- bare Mo(110), surface Mo atom (bonded to 10 Mo, and to O of the adsorbate; 0.1 Å above the adsorbate-free surface's top heavy atom; one of 2 alike) beside the adsorbed product of the step MoO2Cl* → MoO2* + Cl* (earlier: MoO2Cl2 dissociates at its bond to Cl), coverage 0.89 per nm²: RPBE ΔSCF on r2SCAN+rVV10 geometries (remark: its lab check passed, but had no case like this; the product may have lower forms) Mo 3d5/2 binding energy (referenced to the Fermi level, calibrated to one measured line) 227.90 eV, Mo 3d5/2 chemical shift referenced to the substrate's own Mo 3d5/2 line 0.01 eV